* β-Si3N4 [P63/m], -2% uniaxial strain along [0001]: PBEsol strain energy 6.643 meV per atom, uniaxial stress (tension positive) -10.29 GPa
* SrCaI4 [P2/m], +2% biaxial strain in the (100) plane: r²SCAN+D3(BJ) strain energy 3.205 meV per atom, mean in-plane stress σ∥ (positive = tensile) 0.582 GPa
* wurtzite GaN [P63mc], +2.4% uniaxial strain along [1-100], other dimensions held: PET-MAD-S 1.6 (machine-learned potential) strain energy 6.881 meV per atom, uniaxial stress (tension positive) 7.981 GPa
* Ga2NSb [Pmc2_1], +1.2% uniaxial strain along [100]: PET-OMat-S (machine-learned potential) strain energy 0.418 meV per atom, uniaxial stress (tension positive) 0.554 GPa